First-principles data

Sc3FeGa3Ge2 (space group P-62m) (-2% biaxial strain in the (10-10) plane) was studied in r²SCAN, where its N(E) within ~0.2 eV of EF equals 0.234 states/eV per atom, its E_strained − E_unstrained equals 9.983 meV per atom and its mean biaxial stress (tension positive) equals -4.766 GPa.